Calculated properties

When a C atom (in C5CrO5; bonded to O and Cr; C-O 1.14 Å, C-Cr 1.93 Å; one of 4 alike) of the adsorbed product of the step Cr(CO)6 → Cr(CO)5* + CO on hydroxylated (-111) face of monoclinic-phase HfO2 bearing 2.3 terminal and 2.3 bridging OH groups per square nanometer (θ = 0.76 nm⁻²) is calculated with r²SCAN on r²SCAN+rVV10 geometries (remark: the product may have lower forms; less sure, as electrons probably drifted into a level that the hole pulls down), the Bader charge of C (with the core hole, counting its charge) is 0.43 e and the adsorbate's gain of Bader electrons with the core hole (which overstates the charge transfer) is 0.15.
We ran r²SCAN on r²SCAN+rVV10 geometries on a C atom (bonded to H, 2 C and Ru; C-C 1.43 to 1.44 Å, C-Ru 2.17 Å; one of 3 alike) of intact adsorbed Ru(EtCp)2 on bare Pd(111) surface (θ = 0.95 nm⁻²) (remark: partly dissociated, with a bond stretched by over 18%) and found that its Bader charge of C (ground state) is -0.07 e, its Bader charge of C (with the core hole, counting its charge) is -1.21 e, its adsorbate's gain of Bader electrons with the core hole (which overstates the charge transfer) is 0.82 and its range of the initial-state C 1s shifts over the like atoms (highest less lowest) is 0.07 eV.
When a C atom (bonded to 3 H and N; C-N 1.50 Å; one of 3 alike) of intact adsorbed Hf(NEtMe)4 on bare β-Si3N4(0001) (coverage 0.67 per nm²) is calculated with r²SCAN on r²SCAN+rVV10 geometries (remark: the surface is metastable, as it has a lower form; partly dissociated, with a bond stretched by over 18%), the Bader charge of C (ground state) is 0.26 e, the Bader charge of C (with the core hole, counting its charge) is -0.81 e, the adsorbate's gain of Bader electrons with the core hole (which overstates the charge transfer) is 0.17 and the range of the initial-state C 1s shifts over the like atoms (highest less lowest) is 0.17 eV.
When a C atom (bonded to 3 H and N) of intact adsorbed MeNH2 on clean (100)-oriented TiN surface (θ = 0.86 nm⁻²) is calculated with r²SCAN on r²SCAN+rVV10 geometries, the Bader charge of C (ground state) is 0.34 e, the Bader charge of C (with the core hole, counting its charge) is -0.89 e and the adsorbate's gain of Bader electrons with the core hole (which overstates the charge transfer) is 0.66.
We ran r²SCAN on r²SCAN+rVV10 geometries on a C atom (in C4F6; bonded to 2 F and 2 C; one of 2 alike) of reacted hexafluorobutadiene (rearranged) on clean anatase TiO2(101) (θ = 0.86 nm⁻²) (remark: other products may be lower) and found that its Bader charge of C (ground state) is 1.31 e, its Bader charge of C (with the core hole, counting its charge) is 0.33 e, its adsorbate's gain of Bader electrons with the core hole (which overstates the charge transfer) is 0.06 and its range of the initial-state C 1s shifts over the like atoms (highest less lowest) is 0.17 eV.
We ran r²SCAN on r²SCAN+rVV10 geometries on a C atom (in CH3AlCl; bonded to 3 H and Al) of reacted AlMe2Cl (split into CH3AlCl2 (with Cl from the slab, on Cl) and CH3 (on Si)) on α-cristobalite SiO2(101) surface with 4.9 Cl atoms per nm² (θ = 0.61 nm⁻²) (remark: other products may be lower) and found that its Bader charge of C (ground state) is -0.72 e, its Bader charge of C (with the core hole, counting its charge) is -1.40 e and its adsorbate's gain of Bader electrons with the core hole (which overstates the charge transfer) is 0.12.
We ran DFT (r2SCAN) on Ga on Si's site next to a vacancy of C in 4H-SiC (P63mc) (4H polytype, charge +1, on the C site with 4 Si at 1.89 Å and the Si site with 4 C at 1.89 to 1.90 Å) (remark: the vacancy's electrons may be shared out unevenly) and found that its Bader charge of C (mean over 3 atoms 2.4 Å from the defect's centre) is -2.50 e, its Bader charge of Si (mean over 2 atoms 2.5 Å from the defect's centre, the lower in value of 2 sorts there) is 2.19 e, its Bader charge of Si (one atom 2.5 Å from the defect's centre, the higher in value of 2 sorts there) is 2.32 e, its Bader charge of C (mean over 4 atoms 3.2 Å from the defect's centre) is -2.74 e, its Bader charge of Si (mean over 2 atoms 3.7 Å from the defect's centre) is 2.78 e and its Bader charge of Si (mean over 2 atoms 3.9 Å from the defect's centre) is 2.77 e.
We ran r²SCAN on r²SCAN+rVV10 geometries on a C atom (in C4H13N2OTi; bonded to 3 H and N; C-N 1.44 Å; one of 2 alike) of the adsorbed product of the step O-Ti(NMe2)3* + H2O → O-Ti(NMe2)2(OH)* + HNMe2 (earlier: Ti(NMe2)4 binds at O-H and loses NMe2 as HNMe2) on amorphous Ta2O5 with 4.7 OH per nm² (coverage 0.79 per nm²) (remark: one small patch, and a learned potential made the glass; the surface is metastable, as it has a lower form; the product may have lower forms) and found that its Bader charge of C (ground state) is 0.36 e, its Bader charge of C (with the core hole, counting its charge) is -0.73 e, its adsorbate's gain of Bader electrons with the core hole (which overstates the charge transfer) is 0.17 and its range of the initial-state C 1s shifts over the like atoms (highest less lowest) is 0.10 eV.
When a C atom (bonded to 3 H and N; one of 4 alike) of intact adsorbed W(NtBu)2(NMe2)2 on clean (100)-oriented MgO surface (θ = 0.57 nm⁻²) is calculated with r²SCAN on r²SCAN+rVV10 geometries, the Bader charge of C (ground state) is 0.35 e, the Bader charge of C (with the core hole, counting its charge) is -0.80 e, the adsorbate's gain of Bader electrons with the core hole (which overstates the charge transfer) is 0.12 and the range of the initial-state C 1s shifts over the like atoms (highest less lowest) is 0.21 eV.
When a C atom (bonded to 2 H, N and C; C-N 1.48 Å, C-C 1.52 Å) of intact adsorbed Hf(NEtMe)4 on bare (111) surface of cubic bixbyite In2O3 (θ = 0.56 nm⁻²) is calculated with r²SCAN on r²SCAN+rVV10 geometries, the Bader charge of C (ground state) is 0.24 e, the Bader charge of C (with the core hole, counting its charge) is -0.82 e and the adsorbate's gain of Bader electrons with the core hole (which overstates the charge transfer) is 0.17.
We ran r²SCAN on r²SCAN+rVV10 geometries on a C atom (bonded to 3 H and O; one of 4 alike) of intact adsorbed Hf(OMe)4 on a-Si2N2O terminated by NH2 (1.7 nm⁻²), OH (3.4 nm⁻²) and NH (3.4 nm⁻²) (θ = 0.85 nm⁻²) (remark: one small patch, and a learned potential made the glass; the surface is metastable, as it has a lower form) and found that its Bader charge of C (ground state) is 0.49 e, its Bader charge of C (with the core hole, counting its charge) is -0.56 e, its adsorbate's gain of Bader electrons with the core hole (which overstates the charge transfer) is 0.08 and its range of the initial-state C 1s shifts over the like atoms (highest less lowest) is 0.28 eV.
When a C atom (in a molecule with no bond to the surface; bonded to H and 2 N; C-N 1.33 to 1.35 Å) of intact adsorbed 1,2,4-triazole on hydroxyl-covered (0001) face of alpha-Al2O3 bearing 15.3 bridged OH groups per square nanometre (θ = 0.73 nm⁻²) is calculated with r²SCAN on r²SCAN+rVV10 geometries, the Bader charge of C (ground state) is 1.07 e, the Bader charge of C (with the core hole, counting its charge) is -0.22 e and the adsorbate's gain of Bader electrons with the core hole (which overstates the charge transfer) is 0.08.